| formula | case | method | remark | result |
|---|---|---|---|---|
| non-crystalline InGaZnO₄ | hydroxyl's H at interstitial H (charge +1) | HSE06 on r2SCAN geometries | such values missed their lab check, which had only other elements; a learned potential made the glass; some sites aren't minima in HSE06; some sites include a lasting rearrangement of the glass | size of the quadrupole coupling C_Q of ²H (mean over 61 sites) 0.240 MHz; size of the quadrupole coupling C_Q of ²H (lowest of 61 sites) 0.116 MHz; size of the quadrupole coupling C_Q of ²H (highest of 61 sites) 0.313 MHz; scatter (1σ) of the size of the quadrupole coupling C_Q of ²H (over 61 sites) 0.040 MHz; size of the quadrupole coupling C_Q of ²H (mean over the 4 sites where its O is bonded to 1 Ga and 1 Zn) 0.252 MHz; size of the quadrupole coupling C_Q of ²H (mean over the 7 sites where its O is bonded to 1 Ga and 2 Zn) 0.243 MHz |
| amorphous In-Ga-Zn oxide (In:Ga:Zn = 4:1:1) | H on metal at interstitial H (charge -1) | HSE06 on r2SCAN geometries | such values missed their lab check, which had only other elements; a learned potential made the glass; some sites aren't minima in HSE06; some sites include a lasting rearrangement of the glass; most sites probably have a lower form | size of the quadrupole coupling C_Q of ²H (mean over the 4 sites where it's bonded to 1 In and 1 Zn) 0.062 MHz |
| amorphous In-Zn mixed oxide with a molar In-to-Zn ratio of 2:1 | H on metal at an O vacancy holding one H (charge +1) | LAK on r2SCAN geometries | such values missed their lab check, which had only other elements; a learned potential made the glass; some sites include a lasting rearrangement of the glass | size of the quadrupole coupling C_Q of ²H (mean over 6 sites) 0.063 MHz; size of the quadrupole coupling C_Q of ²H (lowest of 6 sites) 0.050 MHz; size of the quadrupole coupling C_Q of ²H (highest of 6 sites) 0.069 MHz; scatter (1σ) of the size of the quadrupole coupling C_Q of ²H (over 6 sites) 0.007 MHz |
| non-crystalline In–Ga–Zn oxide with [In]:[Ga]:[Zn] = 4:2:3 | H on metal at interstitial H (charge -1) | HSE06 on r2SCAN geometries | such values missed their lab check, which had only other elements; a learned potential made the glass; some sites include a lasting rearrangement of the glass; most sites probably have a lower form | size of the quadrupole coupling C_Q of ²H (mean over 23 sites) 0.057 MHz; size of the quadrupole coupling C_Q of ²H (lowest of 23 sites) 0.034 MHz; size of the quadrupole coupling C_Q of ²H (highest of 23 sites) 0.077 MHz; scatter (1σ) of the size of the quadrupole coupling C_Q of ²H (over 23 sites) 0.012 MHz; size of the quadrupole coupling C_Q of ²H (mean over the 8 sites where it's bonded to 2 In) 0.059 MHz; size of the quadrupole coupling C_Q of ²H (mean over the 5 sites where it's bonded to 1 In and 1 Zn) 0.066 MHz |
| amorphous In-Ga-Zn oxide (In:Ga:Zn = 3:1:1) | H on metal at interstitial H (charge -1) | r²SCAN | such values missed their lab check, which had only other elements; a learned potential made the glass; most sites include a lasting rearrangement of the glass; most sites probably have a lower form | size of the quadrupole coupling C_Q of ²H (mean over 16 sites) 0.054 MHz; size of the quadrupole coupling C_Q of ²H (lowest of 16 sites) 0.033 MHz; size of the quadrupole coupling C_Q of ²H (highest of 16 sites) 0.103 MHz; scatter (1σ) of the size of the quadrupole coupling C_Q of ²H (over 16 sites) 0.019 MHz; size of the quadrupole coupling C_Q of ²H (mean over the 7 sites where it's bonded to 2 In) 0.046 MHz; size of the quadrupole coupling C_Q of ²H (mean over the 3 sites where it's bonded to 1 In and 1 Ga) 0.073 MHz |
| amorphous In-Zn mixed oxide with a molar In-to-Zn ratio of 1:1 | H on metal at an O vacancy holding one H (charge -1; with two electrons trapped on metals) | LAK on r2SCAN geometries | such values missed their lab check, which had only other elements; a learned potential made the glass; most sites may ionize in a larger cell; some sites aren't minima in HSE06; most sites are probably less stable than at charge +1 | size of the quadrupole coupling C_Q of ²H (mean over 5 sites) 0.058 MHz; size of the quadrupole coupling C_Q of ²H (lowest of 5 sites) 0.041 MHz; size of the quadrupole coupling C_Q of ²H (highest of 5 sites) 0.076 MHz; scatter (1σ) of the size of the quadrupole coupling C_Q of ²H (over 5 sites) 0.016 MHz |
| non-crystalline In–Ga–Zn oxide with [In]:[Ga]:[Zn] = 1:1:4 | H on metal at an O vacancy holding one H (charge -1; with two electrons trapped on metals) | LAK on r2SCAN geometries | such values missed their lab check, which had only other elements; a learned potential made the glass; most sites may ionize in a larger cell; some sites include a lasting rearrangement of the glass; most sites are probably less stable than at charge +1 | size of the quadrupole coupling C_Q of ²H (mean over 12 sites) 0.064 MHz; size of the quadrupole coupling C_Q of ²H (lowest of 12 sites) 0.049 MHz; size of the quadrupole coupling C_Q of ²H (highest of 12 sites) 0.085 MHz; scatter (1σ) of the size of the quadrupole coupling C_Q of ²H (over 12 sites) 0.013 MHz; size of the quadrupole coupling C_Q of ²H (mean over the 3 sites where it's bonded to 1 Ga and 1 Zn) 0.066 MHz; size of the quadrupole coupling C_Q of ²H (mean over the 5 sites where it's bonded to 2 Zn) 0.064 MHz |